First-principles data

1. tin-doped ZrO2 in the polar Pca2_1 phase, Sn on 6.25% of cation sites, (111) film at 0% biaxial strain, one quasi-random Zr30Sn2O64 cell: r2SCAN+rVV10 effective coordination number of tin 6.4, mean bond length around Sn 2.113 Å, effective coordination number of zirconium 6.7, mean bond length around Zr 2.145 Å, effective coordination number of oxygen 3.4, mean bond length around O 2.142 Å